DFT results

Tl3AsSe2S (Cm, monoclinic) ((001)-plane biaxial strain: +2.25%) was studied in rSCAN, where its calculated band gap E_g equals 0.98 eV.
PtRb2C2 (P-3m1, trigonal) was studied in DFT (LDA), where its frequency of the lowest Γ-point optical mode (negative values denote imaginary frequencies) equals 37.63 1/cm.
Within DFT-PBEsol, potassium lutetium sulfide (R-3m, rhombohedral) (under an applied pressure of 0.5 GPa) is found to have a calculated E_g^dir of 2.890 eV.
Within BLYP, calcite-type aluminum orthoborate is found to have a directional harmonic mean hole mass ⟨1/m_h*⟩⁻¹ of 1.341 m₀.